Computed values

At the HISS level, the (11-20) surface of Ta4GaAlC2 (P-6m2) (7.7 Å film) shows a calculated bandgap of 0.00 eV.